DFT results

Crystal & System & Theory & Remark & Result \\
\hline
amorphous Ga-Zn oxide (Ga:Zn = 1:1) & metal with the most spin at interstitial H (charge 0; with a neutral H atom or a hole on O) & HSE06 on r2SCAN geometries & a learned potential made the glass; the isotropic part lacks core polarization; such forms are almost never the stable ones; some sites aren't minima in HSE06; some sites ionize in HSE06 & isotropic ⁶⁷Zn hyperfine coupling (mean over 8 sites where that is Zn) -22.0 MHz; isotropic ⁶⁷Zn hyperfine coupling (lowest of 8 sites where that is Zn) -46.0 MHz; isotropic ⁶⁷Zn hyperfine coupling (highest of 8 sites where that is Zn) 37.0 MHz; scatter (1σ) of the isotropic ⁶⁷Zn hyperfine coupling (over 8 sites where that is Zn) 29 MHz \\
noncrystalline SiO$_{2}$ with a surface Si-CH$_{3}$ concentration of 4.1 per nm² & reaction Mo(CO)6 → MoC6O6(CH3)* (in which the surface's Si-C bond parts, with what it took from the surface in brackets), 1.45 nm² cell & HSE06-D3(BJ)//r2SCAN+rVV10 & r2SCAN+rVV10 missed its lab check on barriers; may include the release of crowding strain; one patch of a glass that a learned potential made; the slab may have a lower form & activation energy from the adsorbed state 3.63 eV; apparent activation energy relative to the separated reactants 2.97 eV \\
gas-phase dissociative electron attachment e⁻ + GaCl2(OMe) → GaCl2⁻ + OCH3 & - & PBE0-D3(BJ)//ωB97X-D3(BJ) & not checked against measurements & thermochemical threshold E$_{th}$(0 K) 0.43 eV \\
Mg-substituted GaN(0001) (one Mg at the closest equivalent top-layer position with no bond to the reaction site, surface otherwise H-covered) & reaction NH2* + H* → NH3(g) (recombinative desorption) at two neighbouring top atoms (Ga-NH2 and Ga-H), H on three top atoms in four, 1.05 nm² cell & transition-state theory on RPBE//r2SCAN+rVV10 & r2SCAN+rVV10 missed its lab check on barriers; the products lie above the transition state; the surface rearranged as it relaxed & log10 of the rate coefficient for crossing the barrier, in s⁻¹, at 700 °C 11.4; log10 of the rate coefficient for crossing the barrier, in s⁻¹, at 900 °C 11.8; log10 of the rate coefficient for crossing the barrier, in s⁻¹, at 1100 °C 12.1 \\
amorphous In-Ga-Zn-O (In:Ga:Zn = 2:2:1) & O atom (neighbours Zn at 1.89 Å (which has 4 O), In at 2.05 Å (6 O), In at 2.12 Å (6 O)), defect-free, quenched sample 3, 1 eV broadening, energy scale calibrated to ZnO's measured peak & LAK with a full core hole on r2SCAN geometries & such values missed their lab check; a learned potential made the glass & onset energy of the oxygen K-edge NEXAFS spectrum at the 0.25 Mb level 531.50 eV; absorption-weighted mean photon energy ⟨E⟩ at the O K edge from 528 to 548 eV 538.58 eV; O K-edge XAS peak position (1st of 3 peaks) 533.0 eV; photon energy of O K-edge absorption peak 2 of 3 539.4 eV; O K-edge XANES peak position (peak 3 of 3) 543.2 eV \\
amorphous InGaZnO4 (cooled at 3 K/ps) & O atom (bonded to 1 In, 1 Ga and 1 Zn at 1.78 to 2.11 Å), defect-free, quenched sample 8 & r2SCAN with semicore states & such values missed their lab check; a learned potential made the glass & oxygen-17 quadrupolar coupling C_Q -4.72 MHz \\
bilayer of WSSe (S-W-Se from the bottom) in AbA BcB stacking & sites lettered from the bottom, anions in capitals & optB86b-vdW & not checked against measurements & E$_{v}$ vs. top-surface vacuum level -4.570 eV; CBM energy referenced to the top-surface vacuum level -3.476 eV \\
pristine NiSi(010) in the Pnma setting with b as the smallest lattice parameter & F atom (bonded to C; one of 6 alike) of intact adsorbed hexafluorobutadiene, coverage 0.89 per nm² & r2SCAN ΔSCF on r2SCAN+rVV10 geometries & its lab check passed, but had no case like this; the thin slab distorts; the surface is metastable, as it has a lower form; at best metastable, as a reacted form is lower & F 1s core-level binding energy relative to E$_{F}$ (calibrated against one experimental peak) 686.17 eV \\